DFT results

Q: What does DFT (r2SCAN) give for the full 60° dislocation in AlP [F-43m] (Burgers vector 1/2⟨110⟩, line along ⟨110⟩, glide plane (111), core structure: shuffle set, with a fivefold column, dipole array with cores 18 Å apart) (remark: not checked against measurements)?
A: The shortest Al–P bond in the Al dislocation core is 2.30 Å and the max. Al-P bond length, Al core is 2.65 Å.